{"compound": "GeSc2Se2Te2", "system": "sheet", "method": "r2SCAN", "average DOS within approximately ±0.2 eV of the Fermi level [states/eV per atom]": 0.220}
{"compound": "CdZn2Se3", "space_group": "P3m1", "method": "PBE", "single-crystal elastic constant C13 [GPa]": 31.99, "single-crystal elastic constant C33 [GPa]": 96.97, "single-crystal elastic constant C44 [GPa]": 18.51, "ν (Hill average)": 0.316, "longitudinal wave speed cL in a polycrystal [km s⁻¹]": 3.916, "vt (polycrystal) [km s⁻¹]": 2.030}